Calculated properties

* In5Ga3Te8 (I4/mmm), neutral In-on-Te antisite (next to 1 Ga and 5 In), 32-atom cell: r2SCAN density of states within about 0.4 eV of the Fermi level 0.383 states/eV per atom
* InSiO3 (P-31m): HSE06 calculated smallest direct gap 4.373 eV
* Sr2SiO4 (Fddd), (001) surface, 16.1 Å film: mTASK ionization energy 5.64 eV
* InAlAsSb (R3m), (11-20) surface, 10.8 Å film: HISS calculated band gap 1.34 eV
* TiNiSi-type PtTiGe, (010) face, 7.7 Å film: HSE06 (remark: doubtful: it includes the strain energy of another functional's geometry) surface energy 2.12 J/m²
* Al₂Zn₂Sm (No. 139): r2SCAN (remark: not the ground state) density of states within about 0.4 eV of the Fermi level 0.901 states/eV per atom, spin polarisation near the Fermi level 62.98 %, largest spin moment on one atom 5.602 μB
* Cu₂GeS₃ (No. 44), Mn_Ge, 1 in 5: PBEsol density of states within about 0.4 eV of the Fermi level 0.238 states/eV per atom, spin polarisation near the Fermi level 34.34 %, net spin moment of the cell 3.195 μB, largest spin moment on one atom 3.213 μB
* Pt₂Rh₄Sc₂B (No. 139), Pt_Rh⁰, 36-atom cell: PBEsol density of states within about 0.4 eV of the Fermi level 0.608 states/eV per atom
* beta-W-type InNb₃, substitutional vanadium impurity at the In site, 12.5% V: HSE06 density of states within about 0.4 eV of the Fermi level 0.910 states/eV per atom
* Hg₂Ca (No. 191), V_Hg⁰, 36-atom cell: PBEsol density of states within about 0.4 eV of the Fermi level 0.521 states/eV per atom
* CaCsI₃ (No. 63), Te_I (5-fold site), 1 in 18: DD-RSH-CAM calculated gap between filled and empty levels 3.045 eV, net spin moment of the cell 1 μB, largest spin moment on one atom 0.603 μB
* NbTaGa₂Sr₂O₁₀ (No. 2): DD-RSH-CAM median energy of the optical transitions 11.67 eV
* InCuCoNb (No. 216), (110) face, 6.5 Å film: HSE06 (remark: doubtful: it includes the strain energy of another functional's geometry) surface energy 1.88 J/m²
* SbScO₃ (No. 160): r2SCAN calculated band gap 3.89 eV
* RuMn₂C₆N₆ (No. 162), Ru_Mn⁰, 30-atom cell: GW (G0W0@HSE06) calculated widest gap near the Fermi level 3.774 eV, calculated gap between filled and empty levels 3.774 eV
* AuCoRh₂La₆ (No. 146), Pd_Rh (next to 1 Au and 6 La), 1 in 8: PBEsol density of states within about 0.4 eV of the Fermi level 0.863 states/eV per atom